DFT results

formula; system; theory; remark; QCC C_Q for Zn-67 [MHz]
non-crystalline Ga-Zn oxide of metal composition Ga:Zn = 1:1; "Zn atom (bonded to 4 O; 3.60 Å from the defect) at interstitial H (charge +1; as a hydroxyl; nearest metals Ga at 2.4 Å, Zn at 2.6 Å, Ga at 2.7 Å, Zn at 2.9 Å and Ga at 3.1 Å)"; HSE06 on r²SCAN geometries; "such values missed their lab check; a learned potential made the glass"; -21.0